Calculated properties

Calculations on C2H8BrN (C2/m) with HSE06+D3 yield a Br-site bond length averaged over the 2 nearest neighbours of 2.246 angstrom.
With r2SCAN, we obtain for MoMnBr5 (C2/c) a Br-site bond length averaged over the 2 nearest neighbours of 2.568 angstrom.